| crystal | symmetry | system | functional | remark | result |
|---|---|---|---|---|---|
| breaking of the germanium-germanium bond in GeH2(GeH3)-GeH3 (a molecular model of germanium) by the HF2⁻ ion in water | - | no further explicit waters, etchant at 1 mol/L, direct path with no adduct | r2SCAN-D4/SMD//B3LYP-D4 | this method missed its lab check; with so few waters the separated reactants lie too high, so the etchant seems too reactive | ΔG of the reactant complex vs. separated reactants (25 °C) 23.6 kJ mol⁻¹; Gibbs energy at 25 °C of transition state 1 (Ge–F formation with Ge–Ge scission) with respect to the infinitely separated reactants 129.1 kJ mol⁻¹; ΔG(separated reactants → intermediate) at 25 °C, with the bond cleaved and a new substituent on the central atom 121.9 kJ mol⁻¹; ΔG‡(TS2, H transfer) measured from the separated reactants at 25 °C 121.4 kJ mol⁻¹; ΔGPC relative to isolated reactants (T = 25 °C) 37.1 kJ mol⁻¹ |
| a single Al adatom on TiN(111), with a full layer of F in the places of the next N | - | - | RPBE | the same calculation in r2SCAN+rVV10 missed its lab check on metal adatoms; the adatom is metastable, as it's lower once it enters or rearranges the surface; an idealized termination | adsorption energy relative to the free atom (negative = bound) -1.020 eV |
| a-InGaO (In:Ga = 1:2) | - | O atom (bonded to 1 In and 2 Ga; 3.82 Å from the defect) at interstitial H (charge +1; as a hydroxyl; nearest metals Ga at 2.4 Å, In at 2.6 Å, In at 2.7 Å, In at 3.0 Å and Ga at 3.1 Å) | HSE06 on r2SCAN geometries | such values missed their lab check; a learned potential made the glass | oxygen-17 quadrupolar coupling C_Q 5.29 MHz |
| Al substituting for Mo at the coincidence interface of tetragonal MoSi2(110) with Ru(0001) | - | substituting on the most compressed Mo site, one solute atom per 1.24 nm², matched at 7:19 surface cells, rotated by 4.2°, Ru strained by 1.6% and 1.3% | r²SCAN | not checked against measurements; an idealized interface, with no sites tried inside the Ru; a lower structure may exist; a lower, rearranged form isn't counted | ΔE_seg from a substitutional site in bulk MoSi2 (negative = attractive) -2.04 eV |
| YAl3N4 | Cm | Bi on Y's site, an ordered alloy | DD-RSH-CAM | - | highest stable defect charge state 2 e; lowest stable defect charge state -1 e |
| bond-breaking step Ir(CH2CHCH2)3* → Ir(CH2CHCH2)2(CH2CHCH)* + hydrogen adatom on iridium (211) with a preadsorbed CH2CHCH2 density of 2.2 nm⁻² | - | 1.82 nm² cell | rev-vdW-DF2 | this method missed its lab check on clean surfaces' barriers | activation energy (Ea) relative to the adsorbed reactant state 0.22 eV; apparent activation energy relative to the gas-phase reactant -2.47 eV; change in transition-state energy from the clean surface, with both energies relative to the gas 2.88 eV |
| wurtzite GaN with Be on 25% of the cation sites and Ge on 25% of the cation sites | - | stress-free, one quasi-random Ga24Be12Ge12N48 cell, single domain | HSE06 | not checked against measurements | stress-form piezoelectric constant (e33) 0.52 C/m²; stress-form piezoelectric constant (e31) -0.24 C/m²; stress-form piezoelectric constant (e15) -0.16 C/m²; clamped-film piezoelectric coefficient e31,f -0.35 C/m² |
| RuTi | Pm-3m | Re migration by the vacancy mechanism, on Ti's site, paired with a vacancy of Ti | RPBE on r2SCAN geometries | not checked against measurements; activation energies built on it missed their lab check | migration barrier in all three dimensions 3.42 eV; highest saddle-point energy for solute jumps, relative to the most stable solute–vacancy pair 3.42 eV |
| GaN | - | pair made of a B dopant on a Ga site and a Sc dopant on a Ga site, charge +1, spin 1/2, about Cs symmetry, nucleus: N with 4 Ga at 1.93 to 1.96 Å, 2.98 Å from the atom with the most spin, mean of 2 alike | HSE06 | - | a_iso(¹⁴N) 3.94 MHz; dipolar hyperfine coupling T of ¹⁴N (A∥ = A_iso + 2T) 2.61 MHz; quadrupolar coupling constant CQ for nitrogen-14 0.16 MHz; EFG asymmetry parameter η 0.55; N↑ − N↓ in the atom's Voronoi cell 0.045 electrons; s contribution to the site's PAW-sphere spin magnetisation 0.002 electrons |
| reaction Zr(CH3NCH2)(N(CH3)2)2(Cp)* → Zr(N(CH3)2)2(Cp)* + CH3NCH2* on Al-terminated D023-ZrAl3(110) | - | - | r2SCAN+rVV10//rev-vdW-DF2 | this method puts whole depositions too far uphill | reaction energy at infinite separation of the adsorbed species -0.50 eV |
| charge-compensated La-doped HfO2, space group Pbcn (No. 60), 6.25% cation-site doping, 1.56% of O sites vacant | - | clamped to the polar phase's (111) plane at +3% biaxial strain, in its own lowest orientation, one quasi-random Hf30La2O63 cell | r2SCAN+rVV10 | not checked against measurements | shortest edge length of the pseudo-cubic unit cell 5.063 Å; intermediate edge length of the pseudocubic cell 5.231 Å; max(apc, bpc, cpc) 5.543 Å |
| one Sb_N substitutional defect at 0.8 Å depth under the ε-TaN(10-11) surface with N termination | - | Sb relaxes off the site | rev-vdW-DF2 | - | vertical offset of Sb above the highest atoms of the clean substrate 1.16 Å; off-site displacement of Sb 2.02 Å; minimum Sb–N interatomic distance 2.63 Å; minimum Sb–Ta interatomic distance 2.81 Å; Bader effective charge of Sb -0.37 e; maximal displacement magnitude among host atoms 0.18 Å |
| TaN(001)/amorphous Al2O3/TaN(001) with an excess of 4.8 O atoms nm⁻² | - | N atom (bonded to 6 Ta at 2.18 to 2.29 Å; 3.2 Å from the defect's centre; 4.4 Å into the electrode from the electrode's outer plane) at an N vacancy (4.4 Å into the electrode from the electrode's outer plane) in a stack | LAK ΔSCF on r2SCAN geometries | atoms' shifts narrowly missed their lab check; one small model of the interface; the stack has a lower, rebuilt form | N 1s BE (vs. EF, calibrated to one measured line) 397.71 eV; ΔBE of N 1s (reference: mean line inside the electrode, defect absent) -0.39 eV |
| otherwise bare GaAs(110) | - | reaction Cl* + H* → HCl(g) (recombinative desorption) at two bonded surface atoms (Ga-Cl and As-H), 1.35 nm² cell | HSE06-D3(BJ)//r2SCAN+rVV10 | r2SCAN+rVV10 missed its lab check on barriers | reaction barrier 1.42 eV; activation energy of the reverse reaction starting from the adsorbed products 0.43 eV |
| La at the coincidence interface of Cu(111) with bcc Ta(110) | - | one solute atom per 0.78 nm², matched at 14:10 surface cells, rotated by 10.2°, Ta strained by 3.1% and -2.7% | PBEsol | the same calculation in r2SCAN missed its lab check; an idealized interface, with no sites tried inside the Ta; the conductor would break within itself first | Rice-Wang change in work of separation per solute atom, solute on the Cu fracture surface (negative if embrittling) -2.33 eV |
| the gas-phase ligand exchange BBr3 + Al(C2H5)3 → BBr2CH2CH3 + Al(C2H5)2Br | - | - | transition-state theory with Eckart tunneling on r2SCAN-D4//ωB97X-D3(BJ) | not checked against measurements; overstated, as the saddle lies below the reactants | log10 k_HPL at 100 °C (k in cm³/molecule/s) -15.6; log10 k_HPL at 200 °C (k in cm³/molecule/s) -15.6; log10 k_HPL at 300 °C (k in cm³/molecule/s) -15.6; log10 k_HPL at 400 °C (k in cm³/molecule/s) -15.5 |
| one adsorbed silver atom at a step with a triangular microfacet (B type) on the (0001) surface of rhenium | - | - | RPBE | the same calculation in r2SCAN+rVV10 missed its lab check on metal adatoms | adatom adsorption energy at the lower step edge, referenced to the isolated atom (negative if bound) -2.355 eV |
| gas-phase dissociative electron attachment e⁻ + PhCF3 → C7H4F3 (SMILES FC(F)(F)c1[c]cccc1) + H⁻ | - | parent molecule: trifluoromethylbenzene | CCSD(T)//ωB97X-D3(BJ) | not checked against measurements | reaction threshold energy from thermochemistry at 0 K 4.14 eV |
| MgZnO2, Pmc2₁ phase, with 12.5% of Zn replaced by Nb (2.6 × 10^21 cm^-3) | - | ordered alloy, periodic array of neutral dopants, at the undoped r2SCAN lattice, site symmetry m, no spin-orbit coupling | TASK on r2SCAN geometries | not checked against measurements; the host is distorted throughout the cell; another form is close in energy, and other methods may prefer it | magnetic moment per dopant atom 1 Bohr magnetons; Nb local moment 0.84 Bohr magnetons; magnetic moment on the ligands of Nb -0.02 Bohr magnetons |
| H-saturated Si(001)-(2×1) surface | - | reaction GeH3SiH3(g) + H* → GeH3* + SiH4(g) (exchange with a surface group; the molecule's Ge atom gives one of its own H atoms to the leaving group, and takes the surface's) at a surface Si atom, 2.36 nm² cell | r2SCAN+rVV10 | not checked against measurements | activation energy from the adsorbed state 1.56 eV; energy of the transition state with respect to the infinitely separated reactants 1.20 eV; Ea,rev (from adsorbed products) 1.64 eV; overall activation energy (maximum energy increase from any state to any later state, including desorption) 1.56 eV |
| In-Ga-Zn oxide (amorphous, 2:3:1 metal atomic ratio) | - | O atom (neighbours Ga at 1.87 Å (which has 5 O), Ga at 1.92 Å (4 O), Zn at 2.05 Å (5 O); 2.42 Å from the defect) at an O vacancy holding one H (charge -1; as H on metal; the missing O was bonded to 1 In, 2 Ga and 1 Zn; nearest metals Zn at 1.6 Å, Ga at 2.0 Å, Ga at 2.1 Å, In at 2.5 Å and Ga at 2.9 Å) | LAK on r2SCAN geometries | such values missed their lab check; a learned potential made the glass; it may ionize in a larger cell; metals trap two of the electrons, and in HSE06 such forms are almost never as stable as charge +1 | oxygen-17 quadrupolar coupling C_Q 5.48 MHz; EFG asymmetry parameter η 0.16 |
| adatom of Cl on free-standing monolayer ZrNCl (β) | - | - | HSE06 | such sites, shapes and spins missed their lab check | μ_spin, net, at charge 0 1 Bohr magnetons; μ_spin, net, at charge -1 0.0 Bohr magnetons |
| α-cristobalite SiO2(101) surface with 4.9 single silanol groups per nm² | - | C atom (bonded to 3 C and Sr; one of 10 alike) of intact adsorbed Sr(C5Me5)2, coverage 0.61 per nm² | r2SCAN ΔSCF on r2SCAN+rVV10 geometries | not checked against measurements; at best metastable, as a reacted form is lower | core-level C 1s binding-energy shift (relative to C bonded to 3 C and Sr in gaseous Sr(C5Me5)2) -0.68 eV; initial-state part of the C 1s shift (relative to C bonded to 3 C and Sr in gaseous Sr(C5Me5)2) -0.11 eV; final-state (screening) part of the C 1s shift (relative to C bonded to 3 C and Sr in gaseous Sr(C5Me5)2) -0.57 eV |
| amorphous InGaZnO4 surface model (OH coverage = 6.9 nm⁻²) | - | band of the symmetric C-H stretch of CH2 bonded to C and N (2 modes per cell) at the reacting site before the step O-SiH2(NEt2)* + H2O → O-SiH2(OH)* + HNEt2 (earlier: SiH2(NEt2)2 binds at O-H and loses NEt2 as HNEt2), 1.2 nm² cell | PBEsol | such values missed their lab check in r2SCAN+rVV10; one small patch, and a learned potential made the glass | intensity-weighted mean harmonic frequency 2916 1/cm |